Calculated properties

RPBE gives C at the Σ5 (001) twist GB in bcc Mo (area per solute atom of 0.99 nm²) (remark: the same calculation in r2SCAN missed its lab check) a segregation energy from an interstitial site in bulk Mo (negative if bound) (most stable site) of -2.69 eV.